Simulation summary

amorphous InGaZnO_x (In/Ga/Zn molar ratio 1/1/2), Zn atom (bonded to 4 O at 1.91 to 2.02 Å), defect-free, quenched sample 5 | r²SCAN with semicore states (remark: such values missed their lab check; a learned potential made the glass) | ⁶⁷Zn quadrupolar coupling constant C_Q: 17.0 MHz
amorphous InGaZnO_x (In/Ga/Zn molar ratio 4/2/3), Zn atom (neighbours O at 1.93, 1.95, 2.02 and 2.05 Å; nearest metal In at 3.04 Å; 2.35 Å from the defect) at interstitial H (charge +1; as a hydroxyl; nearest metals Zn at 2.4 Å, Zn at 2.5 Å, Ga at 2.6 Å, In at 2.7 Å and In at 2.8 Å) | LAK on r²SCAN geometries (remark: such values missed their lab check; a learned potential made the glass; the sign means little, as η is near 1) | ⁶⁷Zn quadrupolar coupling constant C_Q: 19.3 MHz | η (EFG): 0.92
InGaZnO4 in the amorphous phase, Zn atom (bonded to 4 O; 3.64 Å from the defect) at interstitial H (charge -1; as a hydroxyl; nearest metals In at 2.5 Å, Ga at 2.6 Å, Ga at 2.7 Å, In at 2.8 Å and Ga at 2.9 Å) | DFT-r2SCAN (remark: such values missed their lab check; a learned potential made the glass; metals trap two of the electrons, and in HSE06 such forms are almost never as stable as charge +1) | ⁶⁷Zn quadrupolar coupling constant C_Q: -22.2 MHz | η (EFG): 0.89
amorphous Ga-Zn-O with Ga:Zn = 1:5, Zn atom (bonded to 4 O at 1.91 to 2.05 Å) (the lower in coupling of 2 such), defect-free, quenched sample 2 | r²SCAN with semicore states (remark: such values missed their lab check; a learned potential made the glass) | ⁶⁷Zn quadrupolar coupling constant C_Q: -20.3 MHz
amorphous In-Zn-O with In:Zn = 1:5, Zn atom (bonded to 5 O; 2.51 Å from the defect) at interstitial H (charge +1; as a hydroxyl; nearest metals Zn at 2.4 Å, Zn at 2.5 Å, Zn at 2.6 Å, Zn at 2.6 Å and Zn at 2.7 Å) | HSE06 on r²SCAN geometries (remark: such values missed their lab check; a learned potential made the glass; includes a lasting rearrangement of the glass) | ⁶⁷Zn quadrupolar coupling constant C_Q: 18.2 MHz
amorphous InGaZnO_x (In/Ga/Zn molar ratio 2/1/1), Zn atom (bonded to 3 O; to 4 O without the defect; 3.18 Å from the defect) at an O vacancy (charge +2; the missing O was bonded to 2 In and 1 Ga; nearest metals In at 2.2 Å, Ga at 2.9 Å, Zn at 3.2 Å, In at 3.4 Å and Ga at 3.8 Å) | LAK on r²SCAN geometries (remark: such values missed their lab check; a learned potential made the glass) | ⁶⁷Zn quadrupolar coupling constant C_Q: 51.0 MHz
amorphous In-Ga-Zn oxide (In:Ga:Zn = 2:1:2), Zn atom (bonded to 4 O at 1.93 to 2.00 Å), defect-free, quenched sample 2 | HSE06 on r²SCAN geometries (remark: such values missed their lab check; a learned potential made the glass) | ⁶⁷Zn quadrupolar coupling constant C_Q: -8.5 MHz
amorphous InGaZnO_x (In/Ga/Zn molar ratio 1/3/6), Zn atom (bonded to 4 O; 3.79 Å from the defect) at interstitial H (charge -1; as a hydroxyl; nearest metals Zn at 2.3 Å, Zn at 2.4 Å, Ga at 2.4 Å, Zn at 2.7 Å and Zn at 2.9 Å) | HSE06 on r²SCAN geometries (remark: such values missed their lab check; a learned potential made the glass; metals trap two of the electrons, and in HSE06 such forms are almost never as stable as charge +1) | ⁶⁷Zn quadrupolar coupling constant C_Q: 23.8 MHz
amorphous InGaZnO_x (In/Ga/Zn molar ratio 1/4/1), Zn atom (bonded to 5 O at 1.95 to 2.33 Å), defect-free, quenched sample 2 | LAK on r²SCAN geometries (remark: such values missed their lab check; a learned potential made the glass) | ⁶⁷Zn quadrupolar coupling constant C_Q: -15.7 MHz
amorphous Ga-Zn-O with Ga:Zn = 1:2, Zn atom (bonded to 4 O; 3.58 Å from the defect) at an O vacancy holding one H (charge -1; as H on metal; the missing O was bonded to 2 Ga and 1 Zn; nearest metals Zn at 1.6 Å, Ga at 1.8 Å, Zn at 3.0 Å, Ga at 3.2 Å and Zn at 3.3 Å) | HSE06 on r²SCAN geometries (remark: such values missed their lab check; a learned potential made the glass; metals trap two of the electrons, and in HSE06 such forms are almost never as stable as charge +1) | ⁶⁷Zn quadrupolar coupling constant C_Q: 19.2 MHz
amorphous In-Zn oxide (In:Zn = 1:1), Zn atom (bonded to 4 O at 1.91 to 1.99 Å), defect-free, quenched sample 4 | r²SCAN with semicore states (remark: such values missed their lab check; a learned potential made the glass; the sign means little, as η is near 1) | ⁶⁷Zn quadrupolar coupling constant C_Q: 10.4 MHz
amorphous InGaZnO_x (In/Ga/Zn molar ratio 1/2/1), Zn atom (bonded to 4 O; to 5 O without the defect; 2.77 Å from the defect) at interstitial H (charge +1; as a hydroxyl; nearest metals Zn at 2.3 Å, Ga at 2.5 Å, In at 2.7 Å, Zn at 2.8 Å and Ga at 3.0 Å) | HSE06 on r²SCAN geometries (remark: such values missed their lab check; a learned potential made the glass; includes a lasting rearrangement of the glass) | ⁶⁷Zn quadrupolar coupling constant C_Q: 34.7 MHz
amorphous In-Zn-O with In:Zn = 1:3, Zn atom (bonded to 4 O; to 5 O without the defect; 3.64 Å from the defect) at interstitial H (charge -1; as a hydroxyl; nearest metals Zn at 2.3 Å, Zn at 2.4 Å, In at 2.7 Å, Zn at 2.7 Å and Zn at 2.8 Å) | DFT-r2SCAN (remark: such values missed their lab check; a learned potential made the glass; it may ionize in a larger cell; metals trap two of the electrons, and in HSE06 such forms are almost never as stable as charge +1) | ⁶⁷Zn quadrupolar coupling constant C_Q: -20.6 MHz | η (EFG): 0.50
amorphous In-Zn-O with In:Zn = 1:2, Zn atom (bonded to 4 O; 2.98 Å from the defect) (the lower in coupling of 2 such) at an O vacancy (charge 0; the missing O was bonded to 2 In and 2 Zn; nearest metals In at 1.5 Å, Zn at 1.9 Å, In at 2.6 Å, Zn at 3.0 Å and Zn at 3.0 Å) | HSE06 on r²SCAN geometries (remark: such values missed their lab check; a learned potential made the glass) | ⁶⁷Zn quadrupolar coupling constant C_Q: 17.2 MHz
amorphous InGaZnO_x (In/Ga/Zn molar ratio 5/1/3), Zn atom (bonded to 4 O; 2.56 Å from the defect) at interstitial H (charge +1; as a hydroxyl; nearest metals Ga at 2.4 Å, Zn at 2.5 Å, Zn at 2.6 Å, Zn at 3.1 Å and Ga at 3.2 Å) | HSE06 on r²SCAN geometries (remark: such values missed their lab check; a learned potential made the glass; includes a lasting rearrangement of the glass) | ⁶⁷Zn quadrupolar coupling constant C_Q: 19.7 MHz
amorphous InGaZnO_x (In/Ga/Zn molar ratio 1/1/4), Zn atom (bonded to 4 O; 2.28 Å from the defect) at an O vacancy holding two H (charge +2; as one H on metal and a hydroxyl; the missing O was bonded to 4 Zn; nearest metals Zn at 2.0 Å, Zn at 2.3 Å, Zn at 2.3 Å, Zn at 2.3 Å and Zn at 3.5 Å) | HSE06 on r²SCAN geometries (remark: such values missed their lab check; a learned potential made the glass) | ⁶⁷Zn quadrupolar coupling constant C_Q: 37.8 MHz
amorphous InGaZnO_x (In/Ga/Zn molar ratio 3/1/1), Zn atom (bonded to 3 O at 1.90 to 1.95 Å), defect-free, quenched sample 1 | r²SCAN with semicore states (remark: such values missed their lab check; a learned potential made the glass) | ⁶⁷Zn quadrupolar coupling constant C_Q: 47.0 MHz
amorphous InGaZnO_x (In/Ga/Zn molar ratio 3/2/1), Zn atom (bonded to 4 O at 1.89 to 2.02 Å), defect-free, quenched sample 2 | HSE06 on r²SCAN geometries (remark: such values missed their lab check; a learned potential made the glass; the sign means little, as η is near 1) | ⁶⁷Zn quadrupolar coupling constant C_Q: 18.3 MHz
amorphous In-Ga-Zn oxide (In:Ga:Zn = 5:1:6), Zn atom (bonded to 4 O at 1.94 to 1.99 Å), defect-free, quenched sample 2 | LAK on r²SCAN geometries (remark: such values missed their lab check; a learned potential made the glass) | ⁶⁷Zn quadrupolar coupling constant C_Q: 17.6 MHz
amorphous In-Ga-Zn oxide (In:Ga:Zn = 2:2:1), Zn atom (bonded to 4 O at 1.92 to 1.98 Å), defect-free, quenched sample 1 | r²SCAN with semicore states (remark: such values missed their lab check; a learned potential made the glass) | ⁶⁷Zn quadrupolar coupling constant C_Q: 14.8 MHz
amorphous InGaZnO_x (In/Ga/Zn molar ratio 2/3/1), Zn atom (bonded to 4 O; 3.52 Å from the defect) at an O vacancy holding one H (charge -1; as H on metal; the missing O was bonded to 1 In and 2 Ga; nearest metals Ga at 2.0 Å, In at 2.1 Å, Ga at 2.2 Å, Ga at 2.6 Å and Ga at 3.4 Å) | HSE06 on r²SCAN geometries (remark: such values missed their lab check; a learned potential made the glass; it may ionize in a larger cell; metals trap two of the electrons, and in HSE06 such forms are almost never as stable as charge +1) | ⁶⁷Zn quadrupolar coupling constant C_Q: -34.7 MHz
amorphous Ga-Zn-O with Ga:Zn = 2:1, Zn atom (bonded to 4 O at 1.95 to 2.08 Å), defect-free, quenched sample 1 | DFT-r2SCAN (remark: such values missed their lab check; a learned potential made the glass) | ⁶⁷Zn quadrupolar coupling constant C_Q: -10.8 MHz | η (EFG): 0.39
amorphous InGaZnO_x (In/Ga/Zn molar ratio 3/1/2), Zn atom (bonded to 4 O; 2.86 Å from the defect) at an O vacancy (charge +2; the missing O was bonded to 1 In and 2 Zn; nearest metals Zn at 2.2 Å, In at 2.6 Å, Zn at 2.9 Å, Zn at 3.2 Å and In at 3.2 Å) | HSE06 on r²SCAN geometries (remark: such values missed their lab check; a learned potential made the glass) | ⁶⁷Zn quadrupolar coupling constant C_Q: -22.2 MHz